DFT results

## Sc2CuGe2 (C2/m), W substituting for Sc (15-fold site), 1 in 12
HSE06 results
D(E) averaged from about 0.4 eV below to about 0.4 eV above E<sub>F</sub>: 0.344 states/eV per atom

## Ga<sub>2</sub>Ru<sub>2</sub>LaB (P4/mmm, No. 123)
r2SCAN+SOC results
D(E) averaged from about 0.4 eV below to about 0.4 eV above E<sub>F</sub>: 0.318 states/eV per atom

## W<sub>3</sub>V<sub>2</sub>CN<sub>4</sub> (Amm2, No. 38), O<sub>N</sub> defect (site 3 of 4), 1 in 20
HISS results
remark: doubtful: the average over energy may be far from the value at the Fermi level itself, and can even change the other way
D(E) averaged from about 0.4 eV below to about 0.4 eV above E<sub>F</sub>: 0.322 states/eV per atom

## IrCr<sub>3</sub>Hf<sub>2</sub> (P6<sub>3</sub>/mmc, No. 194)
PBEsol results
D(E) averaged from about 0.4 eV below to about 0.4 eV above E<sub>F</sub>: 0.932 states/eV per atom

## AuPt<sub>3</sub>Hf<sub>4</sub> (Pm, No. 6), Pd<sub>Au</sub> defect, 1 in 4
PBEsol results
D(E) averaged from about 0.4 eV below to about 0.4 eV above E<sub>F</sub>: 0.663 states/eV per atom

## ZnAu<sub>6</sub>Nb (P4/mmm, No. 123)
optB88-vdW results
D(E) averaged from about 0.4 eV below to about 0.4 eV above E<sub>F</sub>: 0.826 states/eV per atom

## Re<sub>7</sub>U<sub>4</sub>Si<sub>6</sub> (Im-3m, No. 229), Al<sub>Si</sub> defect, 1 in 12
PBEsol results
D(E) averaged from about 0.4 eV below to about 0.4 eV above E<sub>F</sub>: 0.906 states/eV per atom

## NiCu<sub>3</sub>V<sub>4</sub> (Fmm2, No. 42)
r²SCAN results
D(E) averaged from about 0.4 eV below to about 0.4 eV above E<sub>F</sub>: 0.904 states/eV per atom

## YRuRh2C (P4/mmm)
HSE06 results
remark: doubtful: the average over energy may be far from the value at the Fermi level itself, and can even change the other way
D(E) averaged from about 0.4 eV below to about 0.4 eV above E<sub>F</sub>: 0.436 states/eV per atom

## Ni<sub>4</sub>TiP<sub>2</sub> (P4<sub>2</sub>/mnm, No. 136), Te<sub>P</sub> defect, 1 in 8
PBEsol results
D(E) averaged from about 0.4 eV below to about 0.4 eV above E<sub>F</sub>: 0.753 states/eV per atom

## Mg3Ga13 (Amm2), neutral Ga vacancy (site 1 of 7), 32-atom cell
HSE06 results
D(E) averaged from about 0.4 eV below to about 0.4 eV above E<sub>F</sub>: 0.336 states/eV per atom

## W3Mo8 (C2/m), Re substituting for Mo (site 4 of 4), 1 in 24
PBEsol results
D(E) averaged from about 0.4 eV below to about 0.4 eV above E<sub>F</sub>: 0.622 states/eV per atom

## CuLiAu<sub>6</sub>La<sub>8</sub> (Fmm2, No. 42)
WC results
D(E) averaged from about 0.4 eV below to about 0.4 eV above E<sub>F</sub>: 0.947 states/eV per atom

## BiAg<sub>4</sub>In<sub>2</sub>Sb (Amm2, No. 38)
r²SCAN results
D(E) averaged from about 0.4 eV below to about 0.4 eV above E<sub>F</sub>: 0.352 states/eV per atom

## ZnCu<sub>5</sub>Sc<sub>6</sub> (Cmmm, No. 65), Hf<sub>Sc</sub> defect (next to 7 Cu, 6 Sc and 1 Zn), 1 in 18
SOGGA results
D(E) averaged from about 0.4 eV below to about 0.4 eV above E<sub>F</sub>: 0.891 states/eV per atom

## Al<sub>2</sub>Pt<sub>3</sub>Ca (P6/mmm, No. 191)
OFR2 results
D(E) averaged from about 0.4 eV below to about 0.4 eV above E<sub>F</sub>: 0.302 states/eV per atom